Task: estimate the SCAN result for ordered AlP0.2Sb0.2As0.6 (No. 8) (remark: doubtful: it includes the strain energy of another functional's geometry).
Answer: mixing enthalpy with respect to Imm2 Al5PAs4 and Imm2 Al5PSb4 15.54 meV/atom